Calculated properties

1. hexagonal Fe₂MoO₆ (iron molybdenum oxide) (P6₃/m): r2SCAN+U compression modulus 98 GPa
2. tetragonal Na₄CdO₃ (sodium cadmium oxide) (I-4m2): r2SCAN+rVV10 compression modulus 59 GPa
3. Ti2VO6 (P21/c): r2SCAN+U compression modulus 224 GPa
4. MnZrN2 (P3m1): r2SCAN compression modulus 177 GPa
5. CdIn2GeAs4 (P-42m): r2SCAN+rVV10 compression modulus 61 GPa
6. orthorhombic Ti₅VCrSb (titanium vanadium chromium antimonide) (Pmm2): r2SCAN compression modulus 110 GPa
7. monoclinic LiGd₄H₃Br₈ (Pm): r2SCAN compression modulus 27 GPa
8. triclinic zinc thiogallate (ZnGa₂S₄) (P-1): r2SCAN compression modulus 46 GPa
9. rhombohedral intermetallic Ti₂W₅Fe₆ (R-3m): r2SCAN compression modulus 208 GPa
10. Na2CrMoO4 (P2/m): r2SCAN+U compression modulus 123 GPa
11. orthorhombic Co₃Ga₂Ge (cobalt gallium germanide) (Cmmm): r2SCAN compression modulus 186 GPa
12. orthorhombic CoScO₃ (cobalt scandium oxide) (Pnma): r2SCAN compression modulus 239 GPa
13. TiMnSi (Pnma): r2SCAN compression modulus 130 GPa
14. hexagonal PtHf₄N₃ (platinum hafnium nitride) (P6₃/mmc): PBEsol compression modulus 241 GPa
15. monoclinic FeCrMoO₆ (iron chromium molybdenum oxide) (P2₁/c): r2SCAN+U compression modulus 175 GPa
16. monoclinic Sc₂VN₃ (scandium vanadium nitride) (C2/m): r2SCAN compression modulus 224 GPa
17. orthorhombic Th₄FeCoC₄H₂ (Pmmm): r2SCAN compression modulus 142 GPa
18. orthorhombic intermetallic NbCrSn₄ (F222): r2SCAN compression modulus 78 GPa
19. rhombohedral Y₃Ni₂Al₃O₁₂ (yttrium nickel aluminum oxide) (R-3): r2SCAN compression modulus 177 GPa
20. Fe2Ir3B (P63/mmc): r2SCAN compression modulus 267 GPa
21. monoclinic NaSrCd₂GeBi (P2₁/m): r2SCAN+rVV10 compression modulus 41 GPa
22. monoclinic Cu₃O₄ (copper oxide) (P2₁/c): r2SCAN compression modulus 103 GPa
23. Mg3WN4 (Pmn21): r2SCAN compression modulus 130 GPa
24. orthorhombic TiCrB₂ (titanium chromium boride) (Pmc2₁): r2SCAN compression modulus 260 GPa